Simulation summary

GaHg2CuSe2S2 in P1, No. 1; PBEsol+U (remark: doubtful: it includes the strain energy of another functional's geometry); alloy formation enthalpy from the I-4 parent compounds CuHg2GaSe4 and CuHg2GaS4 2.713 meV/atom